Calculated properties

| Crystal | Symmetry | Method | Lowest optical vibration at Γ [cm⁻¹] | Highest vibration at Γ, with the longitudinal shift [cm⁻¹] |
|---|---|---|---|---|
| NaNbBr3Cl5 | P1, No. 1 | r2SCAN+rVV10 | 30 | 383 |